Calculated properties

Task: estimate the r2SCAN+rVV10 result for monoclinic (P21/c) ZrO2 with Lu on 3.12% of the cation sites and Nb on 3.12% of the cation sites (stress-free, one quasi-random Zr30LuNbO64 cell).
Answer: mean Bader charge of Lu 2.21 e, mean Bader charge of Zr 2.68 e, mean Bader charge of Nb 2.88 e and mean Bader charge of O -1.34 e

Task: estimate the rev-vdW-DF2 result for the band of the Si-O stretch of O bonded to Hf and Si (mixed with the skeletal bend at Si bonded to three C and O; bend of OH bonded to two Hf; one mode per cell) at the reacting site after the step O-H* + SiMe3Cl → O-SiMe3* + HCl on hydroxylated monoclinic HfO<sub>2</sub>(-111) slab carrying 2.3 bridging and 2.3 terminal OH groups per square nanometer (lateral cell size 1.3 nm²) (remark: not checked against measurements; the product may have lower forms).
Answer: infrared intensity (per cell, field normal to the surface) 230 km/mol

Task: estimate the r2SCAN+rVV10//rev-vdW-DF2 result for cyclic CH(O)CH<sub>2</sub>CH<sub>2</sub>CHCHCH adsorbed on the Ru(10-11) surface (remark: the same calculation in rev-vdW-DF2 missed its lab check).
Answer: formation energy (against H2O(g), CH4(g) and H2(g)) 4.53 eV

Task: estimate the HSE result for polar o-HfO<sub>2</sub> co-doped on the cation sublattice with Y (6.25%) and Ta (6.25%) (mechanically free, single Hf<sub>28</sub>Y<sub>2</sub>Ta<sub>2</sub>O<sub>64</sub> SQS, monodomain, long axis as 1, polarization as 3, sign of P taken from the fluorite reference) (remark: not checked against measurements).
Answer: piezoelectric constant e33 -1.31 C/m², piezoelectric constant e31 -1.96 C/m², piezoelectric constant e32 -1.42 C/m², piezoelectric constant e15 -0.31 C/m² and piezoelectric constant e24 0.57 C/m²

Q: What does RPBE//r2SCAN+rVV10 give for the reaction RhCl2(CO)2* → RhCl2(CO)2(g) at the added Rh atom (originally bonded to 3 Rh) on (111) surface of rhodium with one adatom (lateral cell area of 1.55 nm²) (remark: not checked against measurements; its electronic state is in doubt; r2SCAN+rVV10's magnetism here may be an artefact)?
A: The desorption energy of the etch product is 3.07 eV.

Task: estimate the RPBE result for the complex formed by Au on a lattice site and an Ir vacancy (Au<sub>Ir</sub>–V<sub>Ir</sub>) in fcc iridium (Fm-3m) (at the energy minimum of the migration path) (remark: the same calculation in PBEsol missed its lab check).
Answer: lowest principal value of the elastic dipole (positive if it expands the crystal) -5.7 eV, middle principal value of the elastic dipole (positive if it expands the crystal) -4.3 eV and highest principal value of the elastic dipole (positive if it expands the crystal) -3.7 eV

Task: estimate the B2GP-PLYP-D3(BJ)//ωB97X-D3(BJ) result for the gas-phase dissociative ionization e⁻ + SiMe2F → SiMe2 + F⁺ + 2 e⁻ (remark: not checked against measurements).
Answer: thermochemical threshold energy at 0 K 22.92 eV

Task: estimate the RPBE//r2SCAN+rVV10 result for the surface formed by adsorbing 1.1 HF per nm² on hydroxylated MgO(111) with 13.1 bridging OH groups per nm² (lateral cell area of 0.92 nm²) (remark: a rebuilt layer, which a real surface needn't reach).
Answer: shift of the vacuum level from the unmodified surface (against the potential deep in the slab) 0.45 eV

Task: estimate the rev-vdW-DF2 on r2SCAN+rVV10 geometries result for one Ne atom in phosphosilicate glass with one P to eight Si (modelled as Si32P4O74) (at one cell's lowest site, centred 3.08 Å from the nearest atom of the undisturbed glass, closest contact Ne to O 3.09 Å) (remark: not checked against measurements; the glass is a bond-switching model).
Answer: solution energy (from the free gas, negative if bound) -0.11 eV

Q: What does r2SCAN+rVV10 give for the surface of amorphous InGaZnO<sub>4</sub>, initially clean, on which O atoms at an areal density of 7.7 nm⁻² have each been replaced with 2 F (lateral cell area of 1.16 nm²) (remark: a rebuilt layer, which a real surface needn't reach; from a provisional projection; one patch of a glass that a learned potential made)?
A: The mean F-Zn ICOHP (added F bonded to 1 Ga and 1 Zn) is -1.23 eV, the mean F-Zn bond order ICOBI (added F bonded to 1 Ga and 1 Zn) is 0.14, the mean F-Ga ICOHP (added F bonded to 1 Ga and 1 Zn) is -5.69 eV and the mean F-Ga bond order ICOBI (added F bonded to 1 Ga and 1 Zn) is 0.49.

Task: estimate the HSE result for Y-doped tetragonal (P42/nmc) Hf<sub>0.25</sub>Zr<sub>0.75</sub>O<sub>2</sub> with Y on 12.5% of cation sites and compensating vacancies on 3.12% of O sites (zero pressure, one Zr<sub>21</sub>Hf<sub>7</sub>Y<sub>4</sub>O<sub>62</sub> SQS) (remark: not checked against measurements; the tetragonal cell is distorted, and is tetragonal only on average).
Answer: calculated band gap (counting any defect levels) 5.64 eV

Task: estimate the optB88-vdW//rev-vdW-DF2 result for the reaction HCN* → CN* + H* on Al-terminated RuAl(100) (remark: not checked against measurements).
Answer: reaction energy (each species adsorbed separately) -0.02 eV